First-principles data

r²SCAN gives hexagonal B4MgSc (P6/mmm, No. 191) a nearest neighbours (B–B) of 1.80 Å, a nearest neighbours (Sc–B) of 2.50 Å and a nearest neighbours (Mg–B) of 2.53 Å.
r²SCAN predicts that tetragonal Au3Ge4PdY2 (P-4m2, No. 115) has a nearest neighbours (Au–Ge) of 2.47 Å, a nearest neighbours (Pd–Ge) of 2.56 Å and a nearest neighbours (Y–Ge) of 3.16 Å.
r²SCAN predicts that Hf5Mn4Ni (P4/mmm) has a nearest neighbours (Hf–Mn) of 2.69 Å and a nearest neighbours (Hf–Ni) of 2.75 Å.
r2SCAN+U predicts that triclinic BaBiCoO4 (P-1, No. 2) has a nearest neighbours (Co–O) of 1.75 Å, a nearest neighbours (Bi–O) of 2.05 Å and a nearest neighbours (Ba–O) of 2.62 Å.
r2SCAN+rVV10 gives triclinic C7H10N2O2 (P-1, No. 2) a nearest neighbours (H–N) of 1.03 Å, a nearest neighbours (C–H) of 1.09 Å, a nearest neighbours (C–O) of 1.22 Å and a nearest neighbours (C–N) of 1.34 Å.
r²SCAN gives BaCaPd (P21/m) a nearest neighbours (Ca–Pd) of 2.97 Å and a nearest neighbours (Ba–Pd) of 3.09 Å.
r²SCAN predicts that monoclinic CoGeV2 (P2_1/m, No. 11) has a nearest neighbours (V–Co) of 2.40 Å and a nearest neighbours (V–Ge) of 2.53 Å.
r2SCAN+rVV10 predicts that tetragonal Au3Ba2InSb4 (P-4m2, No. 115) has a nearest neighbours (Au–Sb) of 2.72 Å, a nearest neighbours (In–Sb) of 2.90 Å and a nearest neighbours (Ba–Sb) of 3.69 Å.